- wurtzite ZnO containing 8.33 at.% beryllium relative to total cations, (0001) thin film under -3% biaxial strain, one quasirandom Zn₄₄Be₄O₄₈ supercell: HSE06 on r²SCAN+rVV10 geometries (remark: this method missed its lab check) calculated bandgap energy (counting any defect levels) 2.77 eV
- O₃* → O₂* + O* on Ir(111) precovered with 5.8 O/nm², surface cell area 1.03 nm²: harmonic transition-state theory on RPBE//rev-vdW-DF2 (remark: an adsorbed state may be short-lived; it may split as it lands; no saddle was found on the path) 200 °C forward rate constant, log10(k/s⁻¹) 13.0, 300 °C forward rate constant, log10(k/s⁻¹) 13.0, 400 °C forward rate constant, log10(k/s⁻¹) 13.1
- surface reaction between Al(CH₃)₂* and MoCl₅* giving Al(CH₃)₂Cl* and MoCl₄* on molybdenum (111): rev-vdW-DF2 (remark: this method missed its lab check; a lower minimum lies just before the saddle; no saddle was found on the path; further bonds break past the saddle; the top lies below the separated reactants or products) activation energy along the proposed path, from separately adsorbed reactants -0.16 eV
- cubic boron nitride [F4̄3m], substitutional Fe on the B site (Fe_B), charge state +1, free-carrier scattering neglected, defect concentration 1 × 10²⁰ cm⁻³: PBEsol (partly with r²SCAN force constants) + T-matrix and Boltzmann transport (remark: the same calculation in r2SCAN missed its lab check on dopants that give free carriers; the defect's scattering is probably a little low; from a small supercell, whose images affect the defect strongly) lattice thermal conductivity reduction at 300 K 56 %, added lattice thermal resistivity Δ(1/κ_L) at 300 K 1.5 m K/kW